First-principles data

La₂SnO₅ (Pnma, orthorhombic) by r2SCAN meta-GGA -> highest polar longitudinal frequency 660 cm-1
thorianite (thorium dioxide) by r2SCAN meta-GGA -> highest polar longitudinal frequency 576 cm-1 [experiment: zone-centre LO phonon = 568 cm⁻¹ (fluorite)]